First-principles data

r²SCAN+rVV10 gives P63/mmc CuAlO2(11-20) on C2/c Ta2O5(100) a W_sep of 1.38 J/m2, a smallest cross-interface atomic separation of 1.79 Å and an interface dipole potential of -0.37 eV.
r²SCAN+rVV10 predicts that iridium(001) on top of lithium niobate (11−20) has a vertical distance across the interface of 1.51 Å.